DFT results

The (11-20) facet of CuSrBaGe [R3m] (film thickness 8.6 Å) was studied in hybrid DFT (HSE06) (remark: doubtful: it includes the strain energy of another functional's geometry), where its surface energy equals 0.55 J/m².

Within DFT (r2SCAN), Au3Mg2Ba [P4/mmm] is found to have a volume of 21.5 Å³ per atom.

Cr substituting for Ge in alpha-GeTe [R3m] (12.5% Cr) was studied in DFT (r2SCAN), where its net spin moment of the cell equals 4 μB and its largest spin moment on one atom equals 3.978 μB.

Within vdW-DF3-opt2, a Mo atom occupying an Ir lattice site (Mo_Ir) in CsCl-type AlIr (x_Mo = 25%) is found to have a density of states within about 0.4 eV of the Fermi level of 0.643 states/eV per atom.